## Cu2H [C2/m, No. 12], neutral B_i center, 36-atom cell
DFT (LDA) results
density of states N(E) averaged over approximately E_F ± 0.4 eV: 0.169 states/eV per atom